DFT results

Formula & Symmetry & Functional & Cell volume per atom [Å3/atom] \\
\hline
TaNiRh & C2 & optPBE-vdW & 14.5 \\
ordered In$_{0.8}$Al$_{0.2}$P$_{0.6}$Sb$_{0.4}$ & I$\bar{4}$m2, tetragonal & PBEsol & 27.8 \\